Calculated properties

Zr interface diffusion at the Ir(111) ∥ α-quartz SiO2(0001) CSL interface (O-terminated) (matched at 13:4 surface cells, rotated by 13.9°, SiO2 strained by -0.4% and -0.4%) was studied in RPBE (remark: the same calculation in r2SCAN missed its lab check; an idealized interface), where its Zr_Ir–V_Ir pair migration barrier along [-101] equals 2.94 eV and its Zr_Ir–V_Ir pair migration barrier along [1-21] equals 2.94 eV.